Calculated properties

r2SCAN gives Ni2GaSb [P-6m2] (on the lattice of Ni2SnSb) a calculated bandgap of 0.00 eV.
rVV10 predicts that rhombohedral CaAl₂S₄ [R-3m] ([1-100], [0001] shear strain component = +4.5%) has a lowest zone-centre optic mode frequency (negative when imaginary) of 53.09 cm⁻¹.
PBEsol gives monoclinic ordered PbS₀.₅Se₀.₅ [C2/m] ((001)-plane biaxial strain: -1%) an elastic strain energy of 1.806 meV/atom and an average in-plane normal stress (+ tensile, − compressive) of -1.082 GPa.
HSE06 gives orthorhombic B₄AlSb₃As₂ [Imm2] (+1.5% uniaxial strain parallel to [001]) a calculated bandgap of 0.00 eV.
HSE06 gives MgTeO4 [I-4] a calculated min. direct gap of 5.058 eV.
r2SCAN+D3(BJ) gives K2NaH2F [Cm] (+1.2% biaxial strain in the (001) plane) a calculated min. direct gap of 3.912 eV.
AM05 gives PdInSn [F-43m] an average volume per atom of 21.8 A^3/atom.
r2SCAN+D3(BJ) predicts that CaCl2 [P-3m1] (remark: without LO-TO splitting) has a maximum zone-center phonon frequency (no LO-TO splitting) of 252 cm⁻¹.
evGW0@r2SCAN predicts that orthorhombic CsAsO₃ [Pmmn] has a calculated bandgap of 6.20 eV.
optB88-vdW predicts that monoclinic HfTiRuPtSb₂ [Cc] has a calculated min. direct gap of 1.005 eV.
MACE-MPA-0 (machine-learned potential) predicts that hexagonal NbNi₂ [P6/mmm] has a lowest zone-centre optic mode frequency (negative when imaginary) of 103.1 cm⁻¹.
PET-OMat-S (machine-learned potential) predicts that trigonal Mg₂Cd₃HgSe₆ [P3m1] has a Hill-averaged shear modulus GH of 15.25 GPa, a VRH-averaged elastic modulus E of 41.04 GPa, an elastic stiffness c11 of 69.23 GPa, an elastic stiffness c12 of 34.34 GPa, an elastic stiffness c13 of 29.62 GPa and an elastic stiffness c33 of 72.20 GPa.